Calculated properties

BEEF-vdW gives a neutral Fe vacancy defect (Vac_Fe) in FeAcSrO₄ [I4mm] (periodic cell with 35 atoms) a DOS within ~0.4 eV of E_F of 0.336 states/eV per atom, a spin polarization around the Fermi energy of -37.49 %, a net μ_spin per cell of 15.52 Bohr magnetons and a highest spin moment of any atom of 3.116 Bohr magnetons.
r2SCAN gives Bi₄SiGeO₁₀ [Cm] a threshold energy for strong absorption (10 per micrometer) of 4.577 eV, an optical reflectivity at a wavelength of 589 nm of 14.91 %, a 589 nm refractive index of 2.258, an optical extinction coefficient at a wavelength of 589 nm of 0.000, a 193 nm refractive index of 2.315 and an optical extinction coefficient at a wavelength of 193 nm of 1.327.